Simulation summary

With DFT-r2SCAN, we obtain for Sn$_{4}$RhSr (space group Cmcm, No. 63) a density of states at the Fermi level with spin-orbit coupling of 0.42 per eV per atom.